Crystal & Space group & System & Method & Remark & Average O–Si bond length (2 bonds of the defect O, 64-site supercell, single k-point) [Å] & net spin magnetic moment [μ_B] \\
\hline
diamond cubic Si & Fd-3m & In on Si's site next to interstitial O, charge +1, Cs symmetry & r²SCAN & the structure may be metastable in r2SCAN & 1.654 & 0 \\